First-principles data

compound  space group  case  theory  remark  result
bare Si(111) reconstructed 2×2 with adatoms and rest atoms  -  C atom (in CH3AlCl; bonded to 3 H and Al) of reacted AlMe2Cl (split into CH3AlCl (on Si) and CH3 (on Si)), areal coverage of 0.65 per square nanometer  HSE06 ΔSCF on r²SCAN+rVV10 geometries  not checked against measurements; the real surface's full reconstruction is left out; other products may be lower  C 1s binding energy shift relative to C bonded to 3 H and Al in gas-phase AlMe2Cl -1.45 eV
reaction Ta((CH3)3CN)(N(CH3)2)3(NH3)* → Ta((CH3)3CN)(N(CH3)2)2(NH3)* + N(CH3)2* on N-terminated ε-TaN(10-11)  -  -  RPBE//rev-vdW-DF2  a pose with a barely broken bond is lower; the top lies below the separated reactants or products  barrier height from the adsorbed reactant to the transition state -0.04 eV
OH/NH-terminated β-Si3N4(0001) (6.0/6.0 per nm²) after swapping 6.0 OH per nm² for Br  -  1.50 nm² surface cell  r²SCAN+rVV10  from a provisional projection; the starting surface has a lower form  average Br–Si ICOHP of added Br bonded to 1 Si -6.61 eV; ⟨ICOBI⟩(Br–Si), added Br, CN_Si = 1 0.87
a-InGaZnO (In:Ga:Zn = 3:1:1)  -  Ga atom (bonded to 5 O; to 4 O without the defect; 3.60 Å from the defect) at an O vacancy with one H 2.8 Å away (charge -1; as H on metal; the missing O was bonded to 3 In; the metals nearest to the vacant site are In at 1.6 Å, In at 1.8 Å, In at 2.3 Å, In at 3.2 Å and Ga at 3.6 Å)  r2SCAN  not checked against measurements; a learned potential made the glass; it may ionize in a larger cell; metals trap two of the electrons, and in HSE06 such forms are almost never as stable as charge +1; without the cell's charged background, about 0.2 eV higher per unit of positive charge; with the core hole its sign may differ  initial-state Ga 1s core-level binding energy shift relative to the Ga average in the defect-free film -0.18 eV; Ga 1s binding energy shift in the initial-state approximation, relative to the same atom without the defect 0.04 eV
Ge(GeH3)F2-H + CH3CO3H reaction (Ge–H oxidation in water, Ge cluster model)  -  1 M etchant, +3 explicit H2O, multi-step oxidation  ωB97M-V/SMD//B3LYP-D4  this method missed its lab check  reactant-complex free energy at 25 °C, referenced to the free reactants 23.3 kJ/mol; Gibbs free energy of the intermediate (adduct) relative to the separated reactants at 25 °C 42.7 kJ/mol; ΔGPC relative to isolated reactants (T = 25 °C) -368.3 kJ/mol
[CrO2(OH)2](aq) + C2H2O4(aq) = [CrO2(C2O4)(H2O)](aq) + H2O  -  ligand, in any protonation state: oxalate  r²SCAN-D4/SMD//B3LYP-D4 with no outer waters  not checked against measurements, and ωB97M-V/SMD's mean absolute error on binding constants is 9.3 log units  common logarithm of the reaction equilibrium constant at 25 °C -3.8
As1 Ga1  -  vanadium-for-Ga substitution, charge 0, spin 1, about Td symmetry, nucleus: As with 3 Ga at 2.45 to 2.46 Å and 1 V at 2.47 Å, 2.47 Å from the atom with the most spin, mean of 4 alike  DD-PBE0 on HSE06 geometries  -  ⁷⁵As nuclear quadrupole coupling constant -75.4 MHz; Voronoi atomic spin population ρ -0.040 electrons
hafnon (HfSiO4)  -  N(O) defect, spin-polarized, total moment 2 μB at charge state +3 and 1 μB at charge state +2, not the lowest-energy structure but a metastable one at charge state +2  HSE06  one charge is never the lowest (negative U); the same atoms are lower as another defect; the spin is unsure  offset ΔQ of the potential energy curve minima for charge states +3 and +2 3.63 amu^½ Å; largest atomic displacement between the +3 and +2 charge states 0.51 Å
zinc-blende SiGe  F-43m  Re(Si) defect, ordered alloy, ground-state structure in each charge state  HSE06  not checked against measurements  diagonal component of the isotropic elastic dipole tensor, P11 = P22 = P33 (charge state +1, EF at VBM, positive for lattice expansion) 2.6 eV
non-crystalline Ga-Zn oxide of metal composition Ga:Zn = 2:1  -  O atom (bonded to 1 Ga and 2 Zn at 1.83 to 1.98 Å), sample 6, generated by quenching, no defect introduced  LAK on r²SCAN geometries  such values missed their lab check; a learned potential made the glass  C_Q(¹⁷O) 4.91 MHz
polar orthorhombic (Pca21) Hf0.5Zr0.5O2 with Sn on 6.25% of the cation sites  -  (001) film at -2% biaxial strain, one quasi-random Hf15Zr15Sn2O64 cell, uniform polarization reversal with oxygen crossing the cation planes, through Pbcm  PBEsol  not checked against measurements  ΔE between final and initial polarization states, E_final − E_initial, with dopants kept on their original sites 0.5 meV per formula unit; Ps = ΔP/2 along the c axis 66.8 μC cm⁻²
Sn on the Ni site at the (011) twin boundary in MnP-type NiSi  -  one impurity atom per 0.66 nm²  RPBE  not checked against measurements  energy change on moving the solute from a substitutional site in bulk NiSi to the most stable segregation site -0.82 eV